Simulation summary

At the SevenNet-l3i5 (machine-learned potential) level, AuNbS3 (P21/m) (remark: doubtful: it includes the strain energy of another functional's geometry) shows a formation energy per atom of -0.57 eV atom⁻¹. According to PET-OMat-S (machine-learned potential), rhombohedral YZrP2 (No. 166) has a formation energy per atom of -1.52 eV atom⁻¹. At the LDA level, cubic IrBiSe (No. 198) (remark: doubtful: it includes the strain energy of another functional's geometry) shows a formation energy per atom of -0.28 eV atom⁻¹. According to PET-OMAD-S (machine-learned potential), orthorhombic Ba3Al2Sn2 (No. 71) has a formation energy per atom of -0.52 eV atom⁻¹. According to HSE06, V3W2Mo3 (Immm) (remark: doubtful: it includes the strain energy of another functional's geometry) has a formation energy per atom of -0.13 eV atom⁻¹. According to r²SCAN, Ti2Te3 (C2/m) has a formation energy per atom of -0.82 eV atom⁻¹. According to MACE-MPA-0 (machine-learned potential), Au3Sn3Bi2Sb (P1) has a formation energy per atom of -0.05 eV atom⁻¹. According to PBEsol, orthorhombic Sc8As2SeS5 (No. 71) has a formation energy per atom of -1.81 eV atom⁻¹.